Computed values

Sc6SbS5 (C2/m)
functional: r²SCAN
enthalpy of formation: -1.89 eV per atom

olivine-type Mg2GeSe4
functional: HSE
calculated lowest direct bandgap: 2.55 eV
measured: band gap 2.02 eV (orthorhombic, single crystal)

TiCdLi2O4 (P4122, tetragonal)
functional: r²SCAN
net magnetic moment μ: 0.00 μ_B/atom

InCa2PN4 (Pmn21, orthorhombic)
functional: r²SCAN
enthalpy of formation: -0.86 eV per atom